Calculated properties

Within r2SCAN+rVV10, Sn₃Ge₃Se₂Te₄ (Cm) (remark: doubtful: the cell's symmetry or starting geometry may have kept it from a lower structure) is found to have a m_e* of 0.19 m_0.
Within TASK, RbNaPdC2 (P3m1) is found to have a m_e* of 0.39 m_0.